At the transition-state theory on optB88-vdW//r2SCAN+rVV10 level, dicarbonyl(cyclopentadienyl)cobalt adsorbed on a full inhibitor layer of acetic acid (bound by AcOH → C2H3O2* + ½ H2; 6.7 per nm²), less one molecule per cell, on bare copper(111) (1.48 nm² cell, gas at 10 Pa) (remark: not checked against measurements; with estimated vibrations) shows a log10 of the equilibrium fractional coverage by the intact molecule, ignoring reactions (250 °C) of -6.5.
According to transition-state theory on r2SCAN+rVV10, dimethylbis(methylcyclopentadienyl)hafnium adsorbed on a full inhibitor layer of bis(dimethylamino)dimethylsilane (bound by SiMe2(NMe2)2 → SiC4H12N* + C2H6N*; 1.3 per nm²) on bare tungsten(110) (1.48 nm² cell, gas at 10 Pa) (remark: not checked against measurements; with estimated vibrations) has a log10 of the equilibrium fractional coverage by the intact molecule, ignoring reactions (250 °C) of -8.7.
According to optB88-vdW//r2SCAN+rVV10, MoCl5 adsorbed on a full inhibitor layer of butanethiol (bound by BuSH → C4H9S* + ½ H2; 5.4 per nm²), less one molecule per cell, on bare Pt(111) (1.67 nm² cell) (remark: not checked against measurements; the inhibitors move aside, over an unknown barrier) has a molecular adsorption energy (negative if bound) of -1.49 eV.
At the r2SCAN+rVV10 level, bis(1-dimethylamino-2-propoxo)copper adsorbed on a full inhibitor layer of aniline (bound by aniline → C6H6N* + ½ H2; 4.5 per nm²), less one molecule per cell, on bare TiN(100) surface (1.78 nm² cell) (remark: not checked against measurements; its electronic state is in doubt) shows a molecular adsorption energy (negative if bound) of -0.86 eV.
At the transition-state theory on HSE06-D3(BJ)//r2SCAN+rVV10 level, the reaction [C4H9S]* + Ru(EtCp)2 → EtCp* + [C4H9S]Ru(EtCp) (Ru(EtCp)2 = bis(ethylcyclopentadienyl)ruthenium) at a full inhibitor layer of butanethiol (bound by BuSH → C4H9S* + H*; 0.7 per nm²) on dried amorphous SiO2, with strained, exposed Si and 1.4 free OH per nm² (1.45 nm² cell, gas at 10 Pa) (remark: not checked against measurements; from a constrained structure, not a true saddle; one patch of a glass that a learned potential made; the slab has a lower form; with estimated vibrations) shows a log10 of the rate constant of the reaction from the adsorbed state in s⁻¹ (250 °C) of -20.6.
At the r2SCAN+rVV10 level, the reaction Ru(EtCp)2 → C14H17Ru* + H* (by C-H scission; Ru(EtCp)2 = bis(ethylcyclopentadienyl)ruthenium) at a full inhibitor layer of FC6H4NH2 (bound by FC6H4NH2 → C6H5NF* + ½ H2; 2.5 per nm²) on bare Ru(0001) (1.57 nm² cell) (remark: not checked against measurements) shows a transition-state energy (relative to the separated reactants) of 0.48 eV, an activation barrier (from the adsorbed state) of 1.37 eV, a shift of the transition-state energy by the inhibitor (inhibited less uninhibited surface, each at its best site) of 2.77 eV and a reaction energy (from the separated reactants to the adsorbed products) of -0.46 eV.
According to transition-state theory on optB88-vdW//r2SCAN+rVV10, the reaction O-H* + Hf(NMe2)4 → O-Hf(NMe2)3* + HNMe2 (Hf(NMe2)4 = tetrakis(dimethylamido)hafnium) at a full inhibitor layer of isopropanol (bound by iPrOH + OH* → C3H7O* + H2O; 5.0 per nm²) on amorphous HfO<sub>2</sub> surface with an OH density of 6.7 nm⁻² (1.19 nm² cell, gas at 10 Pa) (remark: not checked against measurements; from a constrained structure, not a true saddle; one patch of a glass that a learned potential made; with estimated vibrations) has a log10 of the rate constant of the reaction from the adsorbed state in s⁻¹ (250 °C) of -32.5.
According to transition-state theory on optB88-vdW//r2SCAN+rVV10, the reaction [C5H7O2]* + Ru(cymene)(chd) → [C5H7O2]Ru(cymene)* + chd (Ru(cymene)(chd) = (1,3-cyclohexadiene)(p-cymene)ruthenium) at a full inhibitor layer of acetylacetone (enol) (bound by Hacac + NH2* → C5H7O2* + NH3; 3.4 per nm²) on a-Si<sub>3</sub>N<sub>4</sub> slab terminated by NH<sub>2</sub> (4.3 nm⁻²) and NH (4.3 nm⁻²) (1.16 nm² cell, gas at 10 Pa) (remark: not checked against measurements; its edge-sharing tetrahedra may be unusually reactive; no saddle was found; one patch of a glass that a learned potential made; the products lie above the transition state; the slab has a lower form; with estimated vibrations) has a log10 of the net rate per site in s⁻¹, ignoring competing reactions (150 °C) of -20.2, a log10 of the net rate per site in s⁻¹, ignoring competing reactions (250 °C) of -16.0 and a log10 of the net rate per site in s⁻¹, ignoring competing reactions (350 °C) of -13.2.
At the r2SCAN+rVV10 level, the reaction Hf(NEtMe)4 → C12H31HfN4* + H* (by C-H scission; Hf(NEtMe)4 = tetrakis(ethylmethylamido)hafnium) on bare cobalt(0001) (1.47 nm² cell) (remark: this method missed its lab check on barriers) shows an activation barrier (from the adsorbed state) of 0.67 eV and a transition-state energy (relative to the separated reactants) of -1.93 eV.
According to r2SCAN+rVV10, the reaction O-H* + RuO4 → O-RuO3(OH)* on amorphous InGaZnO4 with 6.9 OH per nm² (1.16 nm² cell) (remark: this method missed its lab check on barriers; one patch of a glass that a learned potential made; the slab has a lower form) has an activation barrier (from the adsorbed state) of 1.24 eV and a transition-state energy (relative to the separated reactants) of 0.33 eV.
According to HSE06-D3(BJ)//r2SCAN+rVV10, the reaction Ru(dmbd)(CO)2* + H2 → RuH(CO)2(dmbd·H)* on amorphous MoO3 with 4.1 OH per nm² (a model of molybdenum's native oxide), carrying the product of Ru(dmbd)(CO)3 → Ru(dmbd)(CO)2* + CO (1.46 nm² cell) (remark: not checked against measurements; from a constrained structure, not a true saddle; its electronic state is in doubt; one patch of a glass that a learned potential made; the precursor's own reaction is doubtful) has an activation barrier (from the adsorbed state) of 0.77 eV and a transition-state energy (relative to the separated reactants) of 0.53 eV.
According to optB88-vdW//r2SCAN+rVV10, the reaction Si(NCO)4 → Si(NCO)3* + NCO* at a full inhibitor layer of butanethiol (bound by BuSH → C4H9S* + ½ H2; 5.9 per nm²) on bare molybdenum(110) (1.54 nm² cell) (remark: not checked against measurements; the inhibitors move aside, over an unknown barrier; the top may be a constrained point on the way into the layer) has a transition-state energy (relative to the separated reactants) of 2.77 eV and a shift of the transition-state energy by the inhibitor (inhibited less uninhibited surface, each at its best site) of 6.21 eV.
At the optB88-vdW//r2SCAN+rVV10 level, the reaction HfCp(NMe2)3 → Hf(C5H5)(NMe2)2* + NMe2* (HfCp(NMe2)3 = (cyclopentadienyl)tris(dimethylamido)hafnium) on hydroxylated (0001) face of hexagonal La<sub>2</sub>O<sub>3</sub> at an areal OH density of 10.0 nm⁻² (1.20 nm² cell) (remark: not checked against measurements; the slab has a lower form; the surface has many forms, and lower ones may exist) shows a reaction energy (from the separated reactants to the adsorbed products) of -1.94 eV.
At the transition-state theory on optB88-vdW//r2SCAN+rVV10 level, the reaction O-H* + Ru(EtCp)2 → O-Ru(EtCp)* + EtCpH (Ru(EtCp)2 = bis(ethylcyclopentadienyl)ruthenium) on OH-terminated disordered RuO<sub>2</sub> layer on Ru(0001) at 3.8 OH/nm², modelling native ruthenium oxide (1.57 nm² cell, gas at 10 Pa) (remark: r2SCAN+rVV10 missed its lab check on sticking probabilities; a by-product's leaving isn't counted; a lower path may exist; an upper limit; its electronic state is in doubt; one patch of a glass that a learned potential made; the product can fall back, so it assumes a further step that takes 1 s; with estimated vibrations) shows a log10 of the net rate per site in s⁻¹, ignoring competing reactions (150 °C) of -7.1, a log10 of the net rate per site in s⁻¹, ignoring competing reactions (250 °C) of -5.0, a log10 of the net rate per site in s⁻¹, ignoring competing reactions (350 °C) of -3.9 and a log10 of the net rate per site in s⁻¹, ignoring competing reactions (450 °C) of -3.2.
According to optB88-vdW//r2SCAN+rVV10, the reaction Si-H* + MoOCl4 → Si-Cl* + MoHOCl3 on NH<sub>2</sub>/H-terminated Si(100)-(2×1) (one of each per dimer, all NH<sub>2</sub> on the same side of the dimer row) (1.18 nm² cell) (remark: r2SCAN+rVV10 missed its lab check on barriers) has a transition-state energy (relative to the separated reactants) of -0.65 eV.
At the rev-vdW-DF2//r2SCAN+rVV10 level, the reaction C4H9O3P* + H* → C4H10 + O3P* at a full inhibitor layer of butylphosphonic acid (bound by BuPO3H2 → PC4H10O3* + H*; 2.8 per nm²) on OH-covered wurtzite CoO(0001) (5.7 bridging OH/nm²) as a model for the native oxide on Co (1.40 nm² cell) (remark: r2SCAN+rVV10 missed its lab check on layers' densities and losses; a product that is written as adsorbed lies loose; other bonds change too; this method nearly closes the oxide's gap) shows a reaction energy (to the adsorbed products) of 1.23 eV, a reaction energy (to the separated products) of 1.68 eV and a desorption energy of the gaseous product of 0.44 eV.
At the transition-state theory on HSE06-D3(BJ)//r2SCAN+rVV10 level, HfCl4 adsorbed on a full inhibitor layer of (dimethylamino)trimethylsilane (bound by SiMe3(NMe2) → SiMe3(NMe2)*; 0.9 per nm²) on a-Al<sub>2</sub>O<sub>3</sub> with 7.2 F/nm² (1.11 nm² cell) (remark: not checked against measurements; one patch of a glass that a learned potential made; the slab has a lower form; with estimated vibrations) shows a Arrhenius activation energy of molecular desorption (250 °C) of 1.43 eV, a log10 of the rate constant of molecular desorption in s⁻¹ (150 °C) of 0.5, a log10 of the rate constant of molecular desorption in s⁻¹ (250 °C) of 3.8 and a log10 of the rate constant of molecular desorption in s⁻¹ (350 °C) of 6.0.
At the transition-state theory on rev-vdW-DF2//r2SCAN+rVV10 level, MoOCl4 adsorbed on Si0.5Ge0.5(100), with OH on each dimer's Si and H on its Ge, on alternate sides of the row (1.22 nm² cell, gas at 10 Pa) (remark: not checked against measurements; an electron probably moves on adsorption; one random arrangement of the alloy) shows a log10 of the equilibrium fractional coverage by the intact molecule, ignoring reactions (250 °C) of 0.0.